DFT results

According to r2SCAN-L, a neutral lanthanum vacancy (VLa) in Mg₈LaAg₄ in I4/mmm, #139 (calculated in a cell of 52 atoms) has a DOS near E_F (about ±0.4 eV) of 0.513 states/eV per atom.